Computed values

Task: estimate the SevenNet-l3i5 (machine-learned potential) result for CuIO2Sr2 (R-3m, rhombohedral) (remark: without LO-TO splitting).
Answer: highest Γ-point phonon frequency 608 cm-1

Q: What does GGA-PBEsol give for Cu3S6Tl (Cmmm, orthorhombic) (remark: doubtful)?
A: The a-axis lattice constant is 9.421 Å and the unit-cell parameter b is 10.27 Å.

Task: estimate the PET-OMat-S (machine-learned potential) result for La2CoFeSi4 (Amm2).
Answer: bulk modulus B0 101 GPa

Q: What does GGA-PBEsol give for Co5CuNb6 (Immm, orthorhombic)?
A: The DOS within ~0.4 eV of EF is 1.037 states/eV per atom, the spin polarization near the Fermi level is 4.36 % and the largest atomic spin magnetic moment is 1.346 Bohr magnetons.

Q: What does r2SCAN meta-GGA give for ZrNi2Si5 (I4/mmm)?
A: The DOS within ~0.2 eV of EF is 0.561 states/eV per atom.

Q: What does r2SCAN+SOC give for tetragonal scheelite BiO4V (-0.8% isotropic strain within the (001) plane)?
A: The CBM effective mass is 1.14 m0.

Task: estimate the MACE-MPA-0 (machine-learned potential) result for DyHS (P-6m2, hexagonal).
Answer: bulk modulus B0 105 GPa

Task: estimate the AM05 result for LiIrSn2O6 (R3) (on the lattice of LiIrPb2O6).
Answer: calculated band gap 0.00 eV

Q: What does GGA-PBEsol give for La3Sb2Te (P6_3/mmc, hexagonal)?
A: The ΔHf is -1.38 eV per atom.

Task: estimate the GGA-PBEsol result for CoFe3MnNi (Amm2, orthorhombic).
Answer: atomic volume 10.8 Å^3/atom

Q: What does TASK give for Br3CsPb (P4/mbm, tetragonal) (-3% [001] uniaxial strain, lateral dimensions fixed) (remark: doubtful: the result may have an error that comes from the set-up or the analysis)?
A: The CBM effective mass is 0.29 m0.

Q: What does B1WC give for NiO3Se (Pnma, orthorhombic) (remark: not the ground state)?
A: The largest atomic spin magnetic moment is 1.701 Bohr magnetons.
In the lab, it shows an ordered moment of 2.11 μB (perovskite, for Ni, 2.3 K, neutron powder diffraction).

Task: estimate the SevenNet-0 (machine-learned potential) result for rutile-type F2Zn.
Answer: lowest zone-centre optic mode frequency (negative when imaginary) 65.62 cm-1

Task: estimate the TASK result for O11Sc2Si4 (P-1, triclinic) (uniaxial strain ∥ [100]: +1.6%).
Answer: calculated minimum vertical band gap 5.670 eV

Q: What does rSCAN give for AlHfNiPd (F-43m, cubic)?
A: The calculated band gap is 0.00 eV.

Task: estimate the HSE06 hybrid DFT result for InMgO6ScSi (R3, rhombohedral).
Answer: calculated band gap 5.12 eV

Q: What does GGA-PBEsol give for As2Ba3BiNa3 (P-62m, hexagonal) (at 1.5 gigapascals)?
A: The calculated minimum vertical band gap is 0.684 eV.

Task: estimate the HSE06 hybrid DFT result for Ag2Cu9IrNi3 (Cm, monoclinic).
Answer: calculated band gap 0.00 eV

Task: estimate the r2SCAN+D3(BJ) result for 1T-TiSe2 (P-3m1) (+1.5% uniaxial strain along [1-100], other dimensions held).
Answer: optical reflectance for 589 nm light 39.74 %, optical constant n at 589 nm 2.062, k at 589 nm 2.077, optical constant n at 193 nm 1.003 and k at 193 nm 1.605
Experimentally, unstrained TiSe2 (P-3m1) has a refractive index of 5.92.

Q: What does vdW-DF give for Pb7S3Se3Te (R3m, rhombohedral) (remark: doubtful)?
A: The directionally averaged hole effective mass (harmonic mean) is 0.159 m0.

Q: What does rVV10 give for C8H32N4O16P4 (I-4) (at 2 GPa)?
A: The lowest zone-centre optic mode frequency (negative when imaginary) is 56.48 cm-1.

Q: What does GGA-PBEsol give for AlFe2Rh2Ti2Zn (P-4m2, tetragonal)?
A: The calculated band gap is 0.00 eV.

Task: estimate the r2SCAN meta-GGA result for Ag2S3Ti (Cc, monoclinic).
Answer: directionally averaged hole effective mass (harmonic mean) 1.119 m0

Task: estimate the mBJ result for Cs3NbO4 (I-42m, tetragonal) (fixed Rb3NbO4 cell).
Answer: CBM effective mass 1.29 m0